compound & symmetry & case & theory & result \\
\hline
Ag2 Ga1 Mg1 S4 & I$\bar{4}$ & - & r2SCAN & occupied S 3p band center relative to the Fermi level -2.57 eV \\
Cu2 In1 Mg2 & C2/m & - & r2SCAN & Cu-3d N(E$_{F}$) per eV per Cu atom 0.065; In-5s N(E$_{F}$) per eV per In atom 0.050; In-5p N(E$_{F}$) per eV per In atom 0.47 \\
Ag1 Al3 Zn3 & P6$_{3}$/m & - & r2SCAN & E$_{form}$ 0.1 eV per atom \\
Cr1 Hg1 Np1 O6 & C2/c & - & HSE06 & calculated band-gap energy 1.8 eV \\
Ag1 Te6 Tl2 U2 & C2/m & - & r²SCAN+rVV10 & n-type DOS effective mass 1.8 m_0; electron effective density of states (Nc) at 300 K 6.1e+19 per cm³; separation between the lowest conduction band and the next one of the same spin 0.04 eV; effective mass of holes 4.2 m_0; valence-band density-of-states effective mass 4.2 m_0; N$_{V}$ (300 K) 2.2e+20 per cm³ \\
Ge1 Zn1 Zr1 & I4/mmm & - & r2SCAN & ε$_{2}$ at 3 eV excluding the intraband (Drude) term 17; ε$_{2}$ at 5 eV excluding the intraband (Drude) term 14 \\
Gd1 Ge1 Ni1 & Pnma & - & r2SCAN & mean Bader atomic volume of gadolinium 17.1 Å³; mean Bader atomic volume of nickel 16.2 Å³; mean Bader atomic volume of germanium 20.8 Å³ \\
In1 Sc1 Sr2 Te5 & Cmc2$_{1}$ & - & r²SCAN + spin-orbit coupling & magnitude of the valence-band spin splitting 0.00 meV; k-linear spin-splitting coefficient of the valence band 0.12 eV Å; conduction-band spin splitting Δ$_{c}$ 0.00 meV; conduction band spin splitting parameter α$_{c}$ 0.14 eV Å \\
Ga2 Ni1 Ti2 & P4/mbm & - & r2SCAN & V/N 15 A^3/atom \\
Ti2NiPdSn2 & Pm & 119Sn Mössbauer spectrum & r2SCAN & site-averaged isomer shift δ$_{IS}$ (CaSnO$_{3}$ or SnO$_{2}$ reference) 1.53 mm/s \\
NbNi5 & F-43m & - & r2SCAN & electronic density of states at the Fermi level N(E$_{F}$) 0.59 per eV per atom \\
Ba1 Cr1 Cu1 Te3 & P2$_{1}$/m & - & HSE06 & calculated band-gap energy 0.6 eV \\